Within BEEF-vdW, Mg₂Cd₄S₄TeSe (Cm, #8) (remark: doubtful: it includes the strain energy of another functional's geometry) is found to have a mixing energy relative to MgCd₂S₂Te and MgCd₂S₂Se in the P3m1 structure of 2.007 meV atom⁻¹.